Calculated properties

- Al₇BN₈ in Cm, Ta interstitial (Taᵢ), chemically ordered alloy: G0W0@r²SCAN + r²SCAN relaxation energies (remark: a lower state may be missing; the guest may have taken a host atom's site; spin-orbit coupling matters here, and is left out; less sure for a partly filled d or f shell; an unsure finite-size correction; the host's gap may be too narrow; not converged with the cell's size; not checked against measurements) ε(+5/+3) − Ev 0.90 eV, ε(+3/+2) − Ev 2.89 eV
- amorphous InGaZnO₄ with a low mass density of 4.75 g cm⁻³, O atom (bonded to 2 Ga and 1 Zn; 2.80 Å from the defect) at an O vacancy holding two H (charge 0; as two H on metals; the missing O was bonded to 1 In and 3 Zn; nearest metals Zn at 1.8 Å, In at 1.9 Å, Zn at 2.0 Å, Zn at 3.2 Å and Zn at 3.2 Å): r²SCAN (remark: such values missed their lab check; a learned potential made the glass; includes a lasting rearrangement of the glass; the sign means little, as η is near 1) ¹⁷O quadrupole coupling constant (C_Q) 4.77 MHz, electric-field-gradient (EFG) asymmetry η 0.97
- cubic Y2O3 in Ia-3, Si on Y's site, on the Y site with 6 O neighbours at a mean 2.28 Å, net spin 0 μB at charge -1 and 1 μB at charge -2, in a metastable form at charge -2: HSE (remark: it has rearranged away from the named sites; the host also self-traps holes; such energies were too low in their lab check) vertical emission energy for recombination of a valence band hole with the defect in charge state -2 4.34 eV
- Mo(C₆H₆)₂ on clean Ta-terminated θ-TaN(0001), associative (non-dissociative) adsorption at 1.12 nm⁻²: r²SCAN+rVV10 (remark: this method missed its lab check; partly dissociated, with a bond stretched by over 18%; the surface is metastable, as it has a lower form) ΔE_ads (negative means binding) -5.68 eV